First-principles data

## InSb(110) (F-43m)/Si(100) (Fd-3m) stack, lattice match 2
r2SCAN+rVV10 with HSE06 band edges results
valence offset (film less substrate): 0.175 eV
conduction offset (film less substrate): -0.852 eV
experiment: the interface of Si with InSb: valence band offset = 0 eV (in size, (110) face, amorphous Si overlayer, photoemission), conduction band offset = 0.94 eV (in size, (110) face, amorphous Si overlayer, photoemission)

## BN(100) (F-43m)/GaAs(100) (F-43m) stack, lattice match 2
r2SCAN+rVV10 with HSE06 band edges results
valence offset (film less substrate): -2.61 eV
conduction offset (film less substrate): 1.88 eV

## Cu2CdGeTe4(110) (I-42m)/BN(110) (F-43m) stack
r2SCAN+rVV10 with HSE06 band edges results
valence offset (film less substrate): 2.65 eV
conduction offset (film less substrate): -2.61 eV

## MgB4(101) (Pnma)/InP(110) (F-43m) stack, lattice match 3
r2SCAN+rVV10 with HSE06 band edges results
valence offset (film less substrate): 1.37 eV
conduction offset (film less substrate): 0.663 eV

## InSb(110) (F-43m)/SrN2O6(110) (Pa-3) stack
r2SCAN+rVV10 with HSE06 band edges results
valence offset (film less substrate): 4.78 eV
conduction offset (film less substrate): -0.912 eV

## Zr3GeO8(001) (I-42m)/Ba2ZrS4(001) (I4/mmm) stack
r2SCAN+rVV10 with HSE06 band edges results
valence offset (film less substrate): -2.27 eV
conduction offset (film less substrate): 2.08 eV

## Cc Ga2Se3(010) on Fd-3m La2Hf2O7(110)
r2SCAN+rVV10 with HSE06 band edges results
valence offset (film less substrate): 2.09 eV
conduction offset (film less substrate): -1.76 eV

## BaZnOS(010) (Cmcm)/BaTiO3(100) (P4mm) stack
r2SCAN+rVV10 with HSE06 band edges results
valence offset (film less substrate): 0.790 eV
conduction offset (film less substrate): 0.884 eV

## BaMg2Bi2(0001) (P-3m1)/MoSe2(0001) (P63/mmc) stack
r2SCAN+rVV10 with HSE06 band edges results
valence offset (film less substrate): 1.51 eV
conduction offset (film less substrate): 0.682 eV

## BaAl2O4(10-10) (P6322)/Si(111) (Fd-3m) stack, lattice match 2
r2SCAN+rVV10 with HSE06 band edges results
valence offset (film less substrate): -2.42 eV
conduction offset (film less substrate): 2.10 eV

## RbGeI3(110) (Pm-3m)/CuGaS2(101) (I-42d) stack
r2SCAN+rVV10 with HSE06 band edges results
valence offset (film less substrate): 0.206 eV
conduction offset (film less substrate): -1.62 eV

## MgBe2N2(10-11) (P-3m1)/CuBSe2(110) (I-42d) stack
r2SCAN+rVV10 with HSE06 band edges results
valence offset (film less substrate): 0.365 eV
conduction offset (film less substrate): 3.45 eV

## Immm CsO(010) on P63/mmc MoSe2(0001)
r2SCAN+rVV10 with HSE06 band edges results
valence offset (film less substrate): 0.354 eV
conduction offset (film less substrate): 2.18 eV

## GeS(100) (Pnma)/GaSe(0001) (P-6m2) stack
r2SCAN+rVV10 with HSE06 band edges results
valence offset (film less substrate): 0.351 eV
conduction offset (film less substrate): 0.259 eV

## I-42d SiO2(110) on I4/mmm Tb2O2Te(101)
r2SCAN+rVV10 with HSE06 band edges results
remark: 4f levels left out
valence offset (film less substrate): -4.75 eV
conduction offset (film less substrate): 1.32 eV

## C2/c SrGa4O7(100) on Pa-3 SrN2O6(111)
r2SCAN+rVV10 with HSE06 band edges results
valence offset (film less substrate): 0.770 eV
conduction offset (film less substrate): -0.637 eV

## MgS(100) (Fm-3m)/BaTiO3(100) (P4mm) stack
r2SCAN+rVV10 with HSE06 band edges results
valence offset (film less substrate): 1.66 eV
conduction offset (film less substrate): 2.21 eV

## Pr2O3(0001) (P-3m1)/ZnS(111)A (F-43m) stack
r2SCAN+rVV10 with HSE06 band edges results
remark: 4f levels left out
valence offset (film less substrate): -1.63 eV
conduction offset (film less substrate): 0.159 eV

## LaSF(001) (P4/nmm)/ScAuSn(100) (F-43m) stack
r2SCAN+rVV10 with HSE06 band edges results
valence offset (film less substrate): -3.04 eV
conduction offset (film less substrate): -0.839 eV

## AgScSe2(10-10) (P-3m1)/ZnO(0001)A (P63mc) stack
r2SCAN+rVV10 with HSE06 band edges results
valence offset (film less substrate): 1.94 eV
conduction offset (film less substrate): 0.771 eV

## Ba3In2O6(001) (I4/mmm)/Ge(110) (Fd-3m) stack, lattice match 2
r2SCAN+rVV10 with HSE06 band edges results
valence offset (film less substrate): -2.50 eV
conduction offset (film less substrate): -1.06 eV

## CaF2(111) (Fm-3m)/TiS2(0001) (P-3m1) stack
r2SCAN+rVV10 with HSE06 band edges results
valence offset (film less substrate): -3.29 eV
conduction offset (film less substrate): 5.59 eV

## CdSe(110) (F-43m)/MgF2(101) (P42/mnm) stack, lattice match 2
r2SCAN+rVV10 with HSE06 band edges results
valence offset (film less substrate): 4.53 eV
conduction offset (film less substrate): -3.71 eV

## NaErS2(0001) (R-3m)/Lu2Si2O7(110) (C2/m) stack
r2SCAN+rVV10 with HSE06 band edges results
remark: 4f levels left out
valence offset (film less substrate): 2.65 eV
conduction offset (film less substrate): -0.937 eV

## P-3m1 SrMg2Sb2(0001) on R3m Sb2TeSe2(0001)
r2SCAN+rVV10 with HSE06 band edges results
valence offset (film less substrate): 0.896 eV
conduction offset (film less substrate): 1.69 eV

## Pnma PrScO3(001) on P42/mnm SnO2(100)
r2SCAN+rVV10 with HSE06 band edges results
remark: 4f levels left out
valence offset (film less substrate): -0.174 eV
conduction offset (film less substrate): 3.04 eV

## TeO3(01-12) (R-3c)/HfO2(110) (Fm-3m) stack
r2SCAN+rVV10 with HSE06 band edges results
valence offset (film less substrate): -1.74 eV
conduction offset (film less substrate): -4.03 eV

## CdS(10-10) (P63mc)/Ba2HfS4(001) (I4/mmm) stack, lattice match 2
r2SCAN+rVV10 with HSE06 band edges results
valence offset (film less substrate): -0.610 eV
conduction offset (film less substrate): -0.0416 eV

## Bi2O2S(110) (Pnnm)/Bi2GeTe4(0001) (R-3m) stack
r2SCAN+rVV10 with HSE06 band edges results
valence offset (film less substrate): -0.0536 eV
conduction offset (film less substrate): 0.940 eV

## Nb2O5(100) (C2/c)/LaGaO3(110) (Pnma) stack
r2SCAN+rVV10 with HSE06 band edges results
valence offset (film less substrate): 0.402 eV
conduction offset (film less substrate): -0.995 eV

## LiC(101) (Immm)/RbBr(100) (Fm-3m) stack
r2SCAN+rVV10 with HSE06 band edges results
valence offset (film less substrate): 0.303 eV
conduction offset (film less substrate): -0.414 eV

## La2O2Se(01-11) (P-3m1)/Ge(100) (Fd-3m) stack, lattice match 2
r2SCAN+rVV10 with HSE06 band edges results
valence offset (film less substrate): -2.27 eV
conduction offset (film less substrate): 0.315 eV